Compound; Symmetry; System; Functional; Remark; Result
tetragonal YbHBr; P4/nmm, No. 129; -; DFT (PBEsol); -; "elastic modulus C44 15.65 GPa; Poisson's ratio (Voigt–Reuss–Hill average) 0.188; polycrystalline longitudinal sound velocity 2.474 km s⁻¹; transverse wave speed cT in a polycrystalline solid 1.533 km s⁻¹; Debye temperature from elastic constants 189.8 K"
monoclinic CsMgTlTe2; C2/m, No. 12; -; AM05; -; average electron effective mass 0.63 m_e
trigonal Al3B3As4Sb2; P3m1, No. 156; -; SevenNet-l3i5 (machine-learned potential); -; bulk modulus B0 69 GPa
orthorhombic Ru2NiAg; Cmmm, No. 65; In_Ru, 1 out of 18; DFT (PBEsol); -; energy of substitution -1.17 eV
monoclinic ordered SnS0.5SeTe0.5; C2/m, No. 12; Sb_Te, 1 out of 4; WC; doubtful: it includes the strain energy of another functional's geometry; energy of substitution 0.88 eV
Ti3Ta2C4; C2/m; -; SevenNet-l3i5 (machine-learned potential); -; minimum optical phonon frequency ω_min at the Γ point (imaginary modes negative) 113.7 cm⁻¹
tetragonal Ba2MgAu; P4/mmm, No. 123; (110) surface plane, film 11.4 angstroms in thickness; rev-vdW-DF2; -; work function 2.70 eV
tetragonal La2Rh2In; P4/mbm, No. 127; Y_La, 1 out of 12; DFT (PBEsol); -; near-Fermi-level density of states (DOS, window half-width ≈ 0.4 eV) 0.648 states/eV per atom